DFT results

At the r²SCAN level, Cu4La3O10Sr (space group Pm) shows a V/N of 12 Å^3/atom. According to r²SCAN, KS3TcTi (space group P21/m) has a V/N of 21 Å^3/atom. According to r²SCAN, Ir2La3Zn9 (space group Immm) has a V/N of 19 Å^3/atom. At the r²SCAN level, ScIn2 (space group I41/amd) shows a V/N of 23 Å^3/atom. At the r2SCAN+rVV10 level, F2KO2 (space group C2/m) shows a V/N of 16 Å^3/atom. At the r²SCAN level, Fe3Zn10 (space group Fmm2) shows a V/N of 14 Å^3/atom. At the r2SCAN+rVV10 level, AsBa4S2 (space group Cmcm) shows a V/N of 36 Å^3/atom. According to r²SCAN, FeSc3Si3 (space group Pnma) has a V/N of 17 Å^3/atom.